First-principles data

We ran PBEsol on a neutral H interstitial in Nb2MoAl3N6 (P3m1) (48-atom cell, from the pure elements) (remark: doubtful: the cells may differ in a second way, such as a distortion that only some of them made, so their differences needn't come from the stated change) and found that its defect formation energy is -0.57 eV.
We ran PBEsol+SOC on monoclinic Ir4Al2InSn3 (Pm) (remark: doubtful: it includes the strain energy of another functional's geometry) and found that its energy of formation is -0.34 eV per atom.
When copper on the zirconium site (Cu(Zr)) in AlB2-type zirconium boride (Cu doping level: 25%) is calculated with r²SCAN+SOC, the density of states within about 0.4 eV of the Fermi level is 0.242 states/eV per atom.
When zinc-blende BePo (F-43m) is calculated with PBEsol, the energy of formation is -0.02 eV per atom.
We ran HISS on tetragonal GaAl4N2P3 (I-4m2) and found that its calculated band gap is 1.01 eV.
We ran HSE12 on a two-dimensional crystal of CdI2-type calcium diiodide (2 monolayers) and found that its calculated smallest direct gap is 5.827 eV.
We ran PBE0 on Nb substituting for Ge in Ag2GeTe3 (Cc) (1 in 6) (remark: doubtful) and found that its calculated widest gap near the Fermi level is 1.062 eV and its calculated gap between filled and empty levels is 1.062 eV. Measurements on undoped Ag2GeTe3 (phase not stated) find a band gap of 0.25 eV (electrical).
When a monoclinic Mn2Ag2AsS6(110) slab (C2/m) (10.1 Å slab) is calculated with r2SCAN (remark: not the ground state; doubtful: it includes the strain energy of another functional's geometry), the surface energy is 0.27 J/m².
When the (100) surface of AgCuIn2S4 (I-42m) (8.5 Å film) is calculated with PBEsol, the ionization potential is 5.80 eV.
When V substituting for Ti (site 1 of 2) in TiSi3C4 (P3m1) (12.5% V) is calculated with LDA, the net spin moment of the cell is 0.969 μB and the largest spin moment on one atom is 0.260 μB.
We ran HSE06 on a MoSi2-type Au2Al(101) slab (12.4 Å slab) and found that its calculated band gap is 0.00 eV. In experiments on bulk Au2Al (phase not stated), the band gap is 0 eV (metallic, no gap).
When zinc on the silver site (Zn(Ag)) in tetragonal HfZrAg (P4/nmm) (1-in-8 replacement) is calculated with HSE12, the density of states within about 0.4 eV of the Fermi level is 0.671 states/eV per atom.
We ran PBEsol on a tetragonal Fe2CoPt(100) slab (I-4m2) (7.2 Å slab) and found that its surface energy is 2.60 J/m².
We ran r2SCAN on a neutral Al-on-Cu antisite (10-fold site) in Y3Cu9Al2 (C2/m) (28-atom cell, from the pure elements) and found that its defect formation energy is -0.51 eV.
We ran PBEsol on tetragonal Y8Cu3Au3Zn2 (I4/mmm) and found that its longitudinal speed of sound in a polycrystal is 4.105 km/s, its transverse speed of sound in a polycrystal is 2.188 km/s and its elastic Debye temperature is 261.9 K.
When monoclinic Cu2NiSnO4 (P2/m) is calculated with HSE06, the lattice constant a is 5.368 Å, the lattice constant b is 3.166 Å, the lattice constant c is 6.053 Å and the β of the conventional cell is 108.0 °.
When gold on the indium site (Au(In)) in tetragonal InBi (indium monobismuthide) (P4/nmm) (1-in-16 replacement) is calculated with HSEsol, the density of states within about 0.4 eV of the Fermi level is 0.320 states/eV per atom.
We ran PBEsol on a neutral In-on-Ir antisite in IrInO4 (P2/c) (24-atom cell, from the pure elements) and found that its defect formation energy is -1.50 eV.
We ran PET-OMat-S (machine-learned potential) on a wolframite-type ferrous molybdate(001) slab (4.9 Å slab) (remark: doubtful) and found that its surface energy is 0.48 J/m².
When iron on the platinum site (Fe(Pt)) (site 2 of 2) in triclinic SnPt4S10 (P-1) (1-in-8 replacement) is calculated with r²SCAN+rVV10, the net spin moment of the cell is 2 μB and the largest spin moment on one atom is 2.141 μB.
When lithium on the palladium site (Li(Pd)) in hexagonal SrPdAg4 (P-6m2) (1-in-6 replacement) is calculated with r2SCAN, the density of states within about 0.4 eV of the Fermi level is 0.321 states/eV per atom.
We ran r2SCAN on rhombohedral V3Cr3Ge2 (R32) and found that its energy of formation is -0.21 eV per atom.
We ran BEEF-vdW on Rh2O3(II)-type diiron trioxide (Pbcn) (remark: doubtful: the moment doesn't fit the electron count, so bands are partly filled on this k-mesh) and found that its largest spin moment on one atom is 3.496 μB. In experiments on Fe2O3 (α, corundum, R-3c), the ordered moment is 5 μB (for Fe, approximate, neutron diffraction).
When bismuth on the tellurium site (Bi(Te)) (site 5 of 6) in trigonal WMo3S2Te6 (P3m1) (1-in-18 replacement) is calculated with MS1 (remark: doubtful: it includes the strain energy of another functional's geometry), the substitution energy is 1.14 eV.